{"formula": "a-Ga-Zn-O (cation ratio Ga:Zn = 5:1)", "case": "O atom (bonded to 2 Ga and 1 Zn; 2.18 Å from the defect) at an O vacancy (charge +2; the missing O was bonded to 3 Ga and 1 Zn; nearest metals Ga at 2.1 Å, Ga at 2.3 Å, Ga at 2.8 Å, Zn at 2.9 Å and Ga at 3.1 Å)", "xc": "HSE06 on r2SCAN geometries", "remark": "such values missed their lab check; a learned potential made the glass; includes a lasting rearrangement of the glass", "oxygen-17 quadrupolar coupling C_Q [MHz]": 4.72}
{"formula": "Al3 Zr1", "sg": "I4/mmm", "case": "disorder due to antisite defects, D023 structure, long-range order parameter 0.00, where 1 is ordered and 0 random", "xc": "r2SCAN on PBEsol geometries", "remark": "the lattice partly rebuilt itself on relaxing; a cell changed shape, which a film might not allow", "estimated relative weight of Zr states in the Fermi-level PDOS [%]": 73, "estimated relative weight of Al states in the Fermi-level PDOS [%]": 27}